DFT results

According to HSE, a (110) film of Zr3Fe2Cu (about 9 Å thick, with Zn for the outermost Cu) has a calculated band gap of 0.00 eV.